Calculated properties

## beta-gallia (#12), Ca-for-Ga substitution (Ca_Ga), charge 0, spin 1/2, on the Ga site with 6 O at a mean 2.00 Å, about C1 symmetry, nucleus: Ga with 6 O at 1.94 to 2.07 Å, 2.07 Å from the atom with the most spin
PBEsol on HSE06 geometries results
remark: the isotropic part lacks core polarization
⁶⁹Ga isotropic hyperfine coupling: -37.1 MHz
axial hyperfine coupling constant b of ⁶⁹Ga (with A∥ = a + 2b): -0.26 MHz

## α-gallium(III) nitride, complex formed by a Cd-for-Ga substitution and a Fe-for-Ga substitution (Cd_Ga–Fe_Ga), charge -1, spin 5/2, about Cs symmetry, nucleus: Ga with 4 N at 1.90 to 1.95 Å, 3.24 Å from the atom with the most spin, mean of 2 alike
PBEsol on HSE06 geometries results
remark: the isotropic part lacks core polarization
⁶⁹Ga isotropic hyperfine coupling: 9.25 MHz
axial hyperfine coupling constant b of ⁶⁹Ga (with A∥ = a + 2b): 1.03 MHz